Calculated properties

a Si dangling bond (backed by three O) with added CH3 near the interface of SiO2 on Si0.75Ge0.25(110) strained to Si (4.3 Å into the amorphous SiO2 from interface 2) was studied in HSE (remark: one site in one model; shallow levels aren't counted; a lower structure may be missing), where its stable charge across the gap of Si0.75Ge0.25 equals 0.00 e.